[DD-RSH-CAM] Si₂CN₄ (space group Aea2), barium atom occupying a silicon lattice site (BaSi) (remark: this charge state isn't settled): closest barium–nitrogen distance, charge state -1 = 2.51 Å, Δr(Ba) from the lattice site, q = -1 = 1.51 Å, closest barium–nitrogen distance, charge state -2 = 2.51 Å, Δr(Ba) from the lattice site, q = -2 = 1.28 Å